We ran r²SCAN on Rh3PtZn4 (P4/mmm) (remark: metallic, and in good metals electrons carry most of the heat) and found that its K/G is 2.43, its longitudinal sound velocity is 5.10 km s⁻¹, its shear sound velocity is 2.63 km s⁻¹, its mean acoustic wave velocity is 2.94 km s⁻¹, its Debye temp. is 368 K and its minimum lattice thermal conductivity κ_min is 1.0 W/(m K). When Hf₂SbAs (P6₃/mmc) is calculated with r²SCAN (remark: metallic, and in good metals electrons carry most of the heat), the K/G is 1.87, the longitudinal sound velocity is 4.42 km s⁻¹, the shear sound velocity is 2.47 km s⁻¹, the mean acoustic wave velocity is 2.75 km s⁻¹, the Debye temp. is 294 K and the minimum lattice thermal conductivity κ_min is 0.67 W/(m K). When AgPS₂ (C2/c) is calculated with r²SCAN, the K/G is 2.12, the longitudinal sound velocity is 3.15 km s⁻¹, the shear sound velocity is 1.70 km s⁻¹, the mean acoustic wave velocity is 1.89 km s⁻¹, the Debye temp. is 200 K and the minimum lattice thermal conductivity κ_min is 0.46 W/(m K). We ran r²SCAN on Pd₂CuAl (I4/mmm) (remark: metallic, and in good metals electrons carry most of the heat) and found that its K/G is 2.73, its longitudinal sound velocity is 5.33 km s⁻¹, its shear sound velocity is 2.65 km s⁻¹, its mean acoustic wave velocity is 2.97 km s⁻¹, its Debye temp. is 371 K and its minimum lattice thermal conductivity κ_min is 1.0 W/(m K).